a-In-Zn-O (cation ratio In:Zn = 5:1), O atom (neighbours In at 2.03 Å (which has 5 O), In at 2.07 Å (5 O), In at 2.13 Å (5 O); 3.86 Å from the defect) at an O vacancy with one H 2.3 Å away (charge -1; as H on metal; the missing O was bonded to 1 In and 2 Zn; the metals nearest to the vacant site are Zn at 1.5 Å, Zn at 1.6 Å, In at 1.8 Å, In at 3.0 Å and In at 3.7 Å); r2SCAN ΔSCF (remark: not checked against measurements; a learned potential made the glass; it may ionize in a larger cell; metals trap two of the electrons, and in HSE06 such forms are almost never as stable as charge +1; without the cell's charged background, about 0.2 eV higher per unit of positive charge); XPS chemical shift ΔE_b of the O 1s level relative to its mean in the defect-free film: -0.05 eV
HfO2 in Pca21, N on O's site next to Si on Hf's site, charge -1, at a 4-fold site of O, C1 symmetry; DFT (r2SCAN) (remark: the structure may be metastable in r2SCAN); average distance between the defect Si atom and 3 neighboring O atoms: 1.686 Å; nitrogen–silicon bond distance in the defect center: 1.760 Å; total spin moment m_spin: 0 μ_B
gas-phase fragmentation of the rearranged Sc(OAc)3⁺ isomer to Sc(OAc)2⁺ and OAc; ωB97M-V//ωB97X-D3(BJ) (remark: not checked against measurements); dissociation energy (T = 0 K): 1.73 eV
zincblende cadmium telluride, complex of a vacancy on the Cd sublattice and Cl replacing Te, lowest formation energy configuration for each q; hybrid DFT (HSE06) (remark: not checked against measurements); ΔE_f (q = -1, E_F = E_VBM) at a hydrostatic volume change ΔV/V_0 = -1.5%: -117 meV; ΔE_f (q = -1, E_F = E_VBM) at a hydrostatic volume change ΔV/V_0 = +1.5%: 94 meV; strain-induced change in formation energy of the defect in charge state -1 with the Fermi level at the valence band maximum, most favourable orientation, (001) biaxial strain of -2%: -179 meV; strain-induced change in formation energy of the defect in charge state -1 with the Fermi level at the valence band maximum, most favourable orientation, (001) biaxial strain of +2%: -16 meV; change in defect formation energy at -1% strain under uniaxial stress along [110] for charge state -1, most favorable orientation, Fermi level at the VBM: -75 meV; change in defect formation energy at +1% strain under uniaxial stress along [110] for charge state -1, most favorable orientation, Fermi level at the VBM: -10 meV
Si–N bond cleavage by aqueous H2PO4⁻ in the silicon nitride cluster model Si(NH2)(OH)2-NH2, 3 extra explicit H2O, [etchant] = 1 M, associative pathway; PBE0-D3(BJ)/SMD//B3LYP-D4 (remark: this method missed its lab check); ΔG(separated reactants → reactant complex) at 25 °C: -3.2 kJ mol⁻¹; Gibbs energy of activation Δ‡G for TS1 measured from the isolated reactants (formation of the Si-O bond, 25 °C): 24.2 kJ mol⁻¹; free energy of intermediate 1 (adduct) at 25 °C with respect to the separated reactants: 17.8 kJ mol⁻¹; relative free energy of the second transition structure (H transfer) at 25 °C, with the sum of the isolated reactants set to zero: 19.6 kJ mol⁻¹; ΔG of the second intermediate vs. separated reactants (adduct, 25 °C): -30.3 kJ mol⁻¹; G(TS3, Si-N breaking) − ΣG(isolated reactants) at 25 °C: -17.1 kJ mol⁻¹
wurtzite-phase Al0.67Sc0.33N(0001) layer between two platinum (111) contacts held at the same potential, 8 cation planes thick, ordered alloy with zigzag chains of the rarer cation, fcc Pt strained to fit the film, abrupt single-domain model, with W in place of the metal of the electrode's first plane at its top interface; r2SCAN+rVV10 (remark: not checked against measurements; an electrode reconstructed; such voltages were far off in lab checks, mostly with the wrong sign); built-in potential difference at zero D field (electron SBH, top minus bottom): -0.89 V
zincblende gallium arsenide, W replacing Ga, charge 0, spin 1/2, about D2d symmetry, nucleus: Ga with 4 As at 2.45 to 2.47 Å, 4.02 Å from the atom with the most spin, mean of 8 alike; DD-PBE0 on HSE06 geometries (remark: the ground state is unsure; the isotropic part lacks core polarization); gallium-69 contact hyperfine constant: 17.2 MHz; anisotropic part (A∥ − a_iso)/2 of the ⁶⁹Ga hyperfine interaction: 1.46 MHz
amorphous In-Ga-Zn-O (In:Ga:Zn = 1:4:1), O atom (of a hydroxyl; neighbours Ga at 1.90 Å (which has 4 O), Ga at 2.05 Å (5 O); H at 0.984 Å; 0.98 Å from the defect) at interstitial H (charge +1; as a hydroxyl; nearest metals Ga at 2.4 Å, Ga at 2.4 Å, Ga at 2.8 Å, Zn at 3.0 Å and Ga at 3.1 Å), broadening of 1 eV, energy axis shifted so the ZnO peak matches experiment; LAK with a full core hole on r2SCAN geometries (remark: such values missed their lab check; a learned potential made the glass); E_onset (O K-edge, σ = 0.25 Mb): 534.06 eV; E_centroid (O K-edge XAS, 528–548 eV): 539.33 eV; E_peak of the O K-edge absorption (single peak): 536.7 eV